Computed values

At the DFT-LDA level, BiSbO2Br2 (space group Imma) (remark: doubtful: it includes the strain energy of another functional's geometry) shows an energy relative to the composition-weighted average of BiOBr and SbOBr in their P4/nmm forms of -12.57 meV per atom.